{"compound": "ordered Hf2.5Zr0.5Cu5", "space_group": "I4mm", "method": "BLYP", "remark": "doubtful: it includes the strain energy of another functional's geometry", "energy of mixing from Zr3Cu5 and Hf3Cu5 in the P4/mmm structure [meV/atom]": -1.534}